Calculated properties

r2SCAN meta-GGA predicts that HfZr3C4 (Pm-3m) has a spin polarization of the current (negative for minority spin) of 0.00 %, a lowest Drude plasma frequency in any crystal direction of 2.91 eV, a maximum plasma frequency over all directions of 2.91 eV, a resistivity–MFP product of 36.7 10⁻¹⁶ Ω m², a ρ_0λ along the optimal transport axis of 36.7 10⁻¹⁶ Ω m² and a ρλ figure of merit along the least favorable axis of 36.7 10⁻¹⁶ Ω m². r2SCAN meta-GGA gives the chromium titanium vanadium telluride CrTiVTe4 (Cm) an average volume per atom of 25.3 Å3/atom. r²SCAN+rVV10 predicts that the indium telluride In3Te (Imma) has a crystallographic density D_x of 6.90 g cm⁻³, an energy relative to competing phases of 54 meV atom⁻¹, a cohesive energy of 2.78 eV atom⁻¹ and a total DOS at the Fermi energy of 0.36 per eV per atom. Boltzmann equation in the hybrid HSE06, with Mo's mass set to 24.3 gives the magnesium molybdenum nitride Mg3MoN4 (Pmn21) (temperature: 300, grain: 20, mass of: Mo, mass: 24.3) a proportion of lattice thermal conductivity due to interband phonon tunnelling at 300 K (Boltzmann transport, HSE06, modified mass for one element) of 0.85 %, a four-phonon scattering fraction for heat-carrying phonons at 300 K (BTE, HSE06, one element's mass changed) of 2.8 %, a Λ_50% of κ_L accumulation (300 K, BTE, HSE06, one element's mass changed) of 131.5 nm, a HSE06 phonon BTE thermal conductivity in the a direction at 300 K with a modified mass for one atomic species of 40.07 W/m-K, a b-axis lattice thermal conductivity κ_lat at 300 K with mass substitution on one element (HSE06, phonon BTE) of 35.97 W/m-K and a lattice thermal conductivity along the c axis at 300 K (BTE, HSE06) with the atomic mass of one element altered of 41.65 W/m-K.